Compound & Symmetry & Method & Result & experiment \\
\hline
rhodium vanadium selenide (RhV2Se4) & C2/m, no. 12 & r²SCAN & density 6.60 g/cm^3; energy relative to competing phases 42 meV atom⁻¹; atomisation energy per atom 4.38 eV/atom; DOS at the Fermi level 0.44 per eV per atom & - \\
NdBi3S6 & P21/m & r2SCAN+rVV10 & density 6.25 g/cm^3; energy relative to competing phases 2 meV atom⁻¹ & - \\
lanthanum tantalum nitride (LaTaN3) & P21/c, no. 14 & r²SCAN & density 8.79 g/cm^3; energy relative to competing phases 59 meV atom⁻¹; atomisation energy per atom 6.62 eV/atom & - \\
SrLi2GeTe4 & I-42m, no. 121 & r2SCAN+rVV10 & density 4.72 g/cm^3; energy relative to competing phases 6 meV atom⁻¹; atomisation energy per atom 3.37 eV/atom & - \\
rubidium thorium fluoride (RbThF5) & C2/c, no. 15 & r²SCAN & density 5.54 g/cm^3; energy relative to competing phases 20 meV atom⁻¹; atomisation energy per atom 5.64 eV/atom & - \\
K2TeSe3 & P21/c & r2SCAN+rVV10 & density 3.55 g/cm^3; energy relative to competing phases 8 meV atom⁻¹; atomisation energy per atom 2.90 eV/atom & - \\
Ge3TeSe2 & P3m1 & r2SCAN+rVV10 & density 5.75 g/cm^3; energy relative to competing phases 55 meV atom⁻¹; atomisation energy per atom 3.48 eV/atom & - \\
Ca3Al2P4 & C2/c & r²SCAN & density 2.47 g/cm^3; energy relative to competing phases -35 meV atom⁻¹; atomisation energy per atom 4.19 eV/atom & density = 2.474 g/cm³ (monoclinic, 200 K, calculated from X-ray cell) \\
zirconium iridium germanide (ZrIrGe) & Pnma, no. 62 & r²SCAN & density 11.75 g/cm^3; energy relative to competing phases -96 meV atom⁻¹; atomisation energy per atom 6.52 eV/atom; DOS at the Fermi level 0.58 per eV per atom & - \\
W3Nb5Na3K5O24 & P1, no. 1 & r²SCAN & density 5.60 g/cm^3; energy relative to competing phases 13 meV atom⁻¹; atomisation energy per atom 5.88 eV/atom; DOS at the Fermi level 0.15 per eV per atom & - \\
Cu6YO8Cl & Fm-3m, no. 225 & r²SCAN & density 5.45 g/cm^3; energy relative to competing phases -27 meV atom⁻¹; atomisation energy per atom 4.50 eV/atom; DOS at the Fermi level 0.11 per eV per atom & - \\
magnesium cobalt boride (Mg2Co5B4) & Pbam, no. 55 & r²SCAN & density 6.22 g/cm^3; energy relative to competing phases 31 meV atom⁻¹; atomisation energy per atom 4.90 eV/atom; DOS at the Fermi level 0.26 per eV per atom & - \\
Pd-Ga compound Pd7Ga & Fm-3m, no. 225 & r²SCAN & density 11.46 g/cm^3; energy relative to competing phases 25 meV atom⁻¹; atomisation energy per atom 4.18 eV/atom; DOS at the Fermi level 1.35 per eV per atom & - \\
bismuth zirconium oxide (BiZr2O2) & I4/mmm, no. 139 & r²SCAN & density 8.64 g/cm^3; energy relative to competing phases 66 meV atom⁻¹; DOS at the Fermi level 0.30 per eV per atom & - \\
MgCdSn2P4 & I-4 & r2SCAN+rVV10 & density 4.14 g/cm^3; energy relative to competing phases -1 meV atom⁻¹; atomisation energy per atom 3.32 eV/atom & - \\
lanthanum gallium selenide (LaGaSe2) & R-3m, no. 166 & r²SCAN & density 5.12 g/cm^3; energy relative to competing phases 194 meV atom⁻¹; atomisation energy per atom 4.40 eV/atom & - \\
ZrMo2O8 (zirconium(IV) molybdate) & C2/m, no. 12 & optB86b-vdW & density 4.19 g/cm^3; energy relative to competing phases 20 meV atom⁻¹ & ZrMo2O8 (phase not stated): density = 3.9 g/cm³ \\
SiSeS & P21/c, no. 14 & r2SCAN+D4 & density 3.09 g/cm^3; energy relative to competing phases 2 meV atom⁻¹ & SiSeS (phase not stated): density = 2.63 g/cm³ (orthorhombic, shock-synthesised) \\
1T-germanium(II) iodide & - & r2SCAN+rVV10 & density 5.09 g/cm^3; energy relative to competing phases -42 meV atom⁻¹; atomisation energy per atom 2.63 eV/atom & cohesive energy = 2.31 eV per atom (heats of formation) \\
Sc5Te8 & C2/m & r2SCAN+rVV10 & density 5.28 g/cm^3; energy relative to competing phases 29 meV atom⁻¹; atomisation energy per atom 4.52 eV/atom; DOS at the Fermi level 0.28 per eV per atom & - \\
GeTe3 & Pmm2, no. 25 & HSEsol & density 6.51 g/cm^3; energy relative to competing phases 106 meV atom⁻¹ & - \\
indium aluminum nitride (InAlN2) & Pna21, no. 33 & r²SCAN & density 5.54 g/cm^3; energy relative to competing phases 14 meV atom⁻¹; atomisation energy per atom 4.74 eV/atom & - \\
NO2TaF6 & Cmmm, no. 65 & r2SCAN+rVV10 & density 4.35 g/cm^3; energy relative to competing phases -76 meV atom⁻¹; atomisation energy per atom 4.80 eV/atom & - \\
Zr8C3N2 & C2/m, no. 12 & r²SCAN & density 6.47 g/cm^3; energy relative to competing phases 27 meV atom⁻¹; atomisation energy per atom 7.14 eV/atom; DOS at the Fermi level 0.36 per eV per atom & - \\
YPt7Al2 & I4/mmm & r2SCAN+rVV10 & density 15.24 g/cm^3; energy relative to competing phases 67 meV atom⁻¹; atomisation energy per atom 6.32 eV/atom; DOS at the Fermi level 0.28 per eV per atom & - \\
palladium germanide (Pd2Ge) & Pnma, no. 62 & r²SCAN & density 10.46 g/cm^3; energy relative to competing phases -59 meV atom⁻¹; atomisation energy per atom 4.54 eV/atom; DOS at the Fermi level 0.21 per eV per atom & Pd2Ge (Fe2P type, P-62m): density = 10.69 g/cm³ (X-ray density) \\
zinc-blende magnesium selenide & F-43m, no. 216 & r2SCAN+rVV10 & density 3.30 g/cm^3; energy relative to competing phases 19 meV atom⁻¹; atomisation energy per atom 3.71 eV/atom & MgSe (phase not stated): cohesive energy = 662 kJ/mol (heats of formation); MgSe (rock salt, Fm-3m): density = 4.21 g/cm³ \\
Sr3Nb2O7 & P42/mnm & r²SCAN & density 5.55 g/cm^3; energy relative to competing phases 12 meV atom⁻¹; atomisation energy per atom 6.25 eV/atom; DOS at the Fermi level 0.21 per eV per atom & - \\
LiNiO2 (lithium nickel dioxide) & C2/m, no. 12 & r²SCAN & density 4.89 g/cm^3; energy relative to competing phases 18 meV atom⁻¹; atomisation energy per atom 4.52 eV/atom; DOS at the Fermi level 0.14 per eV per atom & LiNiO2 (R-3m): density = 4.78 g/cm³ \\
Mg-Ag-In compound Mg9Ag11In4 & Cmmm, no. 65 & r²SCAN & density 6.77 g/cm^3; energy relative to competing phases 37 meV atom⁻¹; atomisation energy per atom 2.50 eV/atom; DOS at the Fermi level 0.24 per eV per atom & - \\
platinum antimonide (Pt3Sb2) & Ibam, no. 72 & optB86b-vdW & density 14.20 g/cm^3; energy relative to competing phases -6 meV atom⁻¹; DOS at the Fermi level 0.28 per eV per atom & - \\
Bi3TeS2 & P-3m1 & vdW-DF-cx & density 7.78 g/cm^3; energy relative to competing phases 32 meV atom⁻¹; DOS at the Fermi level 0.06 per eV per atom & - \\